DFT results

Task: estimate the DFT (r2SCAN) result for the (10-11) surface of Mn3Ga4 (space group R-3m) (10.6 Å film).
Answer: work function Φ 4.23 eV

Task: estimate the r²SCAN+rVV10+SOC result for Mg_Ag in BiCu4Ag (space group F-43m) (1 in every 4 substituted) (remark: doubtful).
Answer: density of electronic states g(E) within roughly 0.4 eV on either side of the Fermi level 0.244 states/eV per atom

Task: estimate the DFT (r2SCAN) result for neutral v_Rh (site 1 of 2) in Al2Rh2FeMnTi2 (space group P-4m2) (32-atom host supercell, chemical potentials taken from the elemental phases) (remark: doubtful).
Answer: E_form 3.29 eV

Task: estimate the DFT (PBEsol) result for Cl_Br in EuBrI (space group Pnma) (1 in every 8 substituted).
Answer: total spin magnetic moment of the cell 56 μB and largest local spin magnetic moment μ_spin 6.918 μB